First-principles data

Task: estimate the r2SCAN+rVV10 result for a neutral native Sb interstitial in GeSb2Se4 (space group R3m) (28-site supercell, all Δμ = 0 relative to the elemental phases) (remark: doubtful: it includes the strain energy of another functional's geometry).
Answer: formation energy E_f 2.7 eV

Task: estimate the r2SCAN+SOC result for neutral Al on the As site (site 5 of 7) in In3Ga3AlAs7 (space group P1) (28-site supercell, all Δμ = 0 relative to the elemental phases) (remark: doubtful: it includes the strain energy of another functional's geometry).
Answer: formation energy E_f 2.7 eV

Q: What does PET-OMat-S+D3(BJ) (machine-learned potential) give for a neutral vacant Te site (site 1 of 2) in Hf5S6Se2Te2 (space group Cm) (30-site supercell, all Δμ = 0 relative to the elemental phases)?
A: The formation energy E_f is 2.5 eV.

Task: estimate the OFR2 result for a neutral vacant C site in Ti2VC (space group P6_3/mmc) (32-site supercell, all Δμ = 0 relative to the elemental phases) (remark: doubtful: it includes the strain energy of another functional's geometry).
Answer: formation energy E_f 2.1 eV

Task: estimate the PBEsol result for neutral Hf on the Sc site in ScHfMo4 (space group F-43m) (24-site supercell, all Δμ = 0 relative to the elemental phases).
Answer: formation energy E_f -0.5 eV

Q: What does r2SCAN+D3(BJ)-ATM+SOC give for a neutral vacant Ir site (site 2 of 3) in La2Ir4SbAs3 (space group P-4m2) (30-site supercell, all Δμ = 0 relative to the elemental phases) (remark: doubtful: it includes the strain energy of another functional's geometry)?
A: The formation energy E_f is 0.3 eV.

Q: What does PBEsol give for a neutral native P interstitial in K2P3 (space group Fmmm) (30-atom supercell, P-rich conditions) (remark: doubtful)?
A: The formation energy E_f is 1.2 eV.

Q: What does LDA give for a neutral vacant Cd site in CdSn2S3 (space group Imm2) (30-site supercell, all Δμ = 0 relative to the elemental phases) (remark: doubtful: it includes the strain energy of another functional's geometry)?
A: The formation energy E_f is 1.7 eV.